First-principles data

At the LAK on r2SCAN geometries level, an In atom (bonded to 6 O; 3.81 Å from the defect) at an O vacancy holding one H (charge -1; as H on metal; the missing O was bonded to 3 In and 1 Ga; nearest metals In at 2.1 Å, In at 2.3 Å, Ga at 2.4 Å, In at 2.6 Å and Ga at 3.7 Å) in amorphous InGaZnO4 (remark: such values missed their lab check, which had only other elements; a learned potential made the glass; metals trap two of the electrons, and in HSE06 such forms are almost never as stable as charge +1) shows an indium-115 quadrupolar coupling C_Q of 152 MHz.